Compound & System & Theory & Remark & Reaction energy with each species adsorbed separately [eV] \\
\hline
reaction NiCp2* → Ni(cyclo[CCHCHCHCH])(Cp)* + H* on Al-terminated Ni2Al3(10-11) & - & optB88-vdW//rev-vdW-DF2 & this method puts whole depositions too far uphill & -2.47 \\
reaction AlH(iPr-amd)* → Al(iPr-amd)* + H* on Al/Cu-terminated η2-CuAl(001) (axes b < c < a) & iPr-amd: N,N'-diisopropylacetamidinate & optB88-vdW//rev-vdW-DF2 & this method puts whole depositions too far uphill & 0.76 \\